Computed values

We ran r2SCAN+rVV10//rev-vdW-DF2 on CoCl adsorbate on CoSi$_{2}$(111), Si-terminated (remark: the same calculation in rev-vdW-DF2 missed its lab check) and found that its formation energy with Co(s), HCl(g) and H$_{2}$(g) as reference states is -1.05 eV.